DFT results

Task: estimate the r2SCAN+rVV10 result for alpha-FASI in Amm2.
Answer: net magnetic moment μ 0.00 μB per atom

Q: What does DFT (r2SCAN) give for Ac2HgCd in Fm-3m (remark: the magnetic order is undecided)?
A: The net magnetic moment μ is 0.10 μB per atom.

Task: estimate the DFT (r2SCAN) result for YAlC in Cmcm.
Answer: net magnetic moment μ 0.00 μB per atom

Task: estimate the DFT (r2SCAN) result for ScTi4N5 in Immm.
Answer: net magnetic moment μ 0.00 μB per atom